DFT results

AlIrGe (space group P4mm)
functional: r²SCAN
formation energy: -0.42 eV/atom

AlPdGe (space group F-43m)
functional: r²SCAN
volume: 17.2 Å³/atom

MgZrN2 (space group R-3m), (10-14) surface
functional: r²SCAN
surface energy: 1.27 J/m2

Zr6CrI12 (space group R-3)
functional: r²SCAN
volume: 35.8 Å³/atom